{"formula": "triclinic Ta₂Mo₂O₁₁", "sg": "P-1", "xc": "HSEsol", "high-frequency dielectric constant": 4.59, "frequency of the lowest Γ-point optical mode [cm⁻¹]": 41, "top of the phonon spectrum at Γ with the LO–TO correction applied [cm⁻¹]": 1094, "average frequency of the IR-active modes [cm⁻¹]": 145}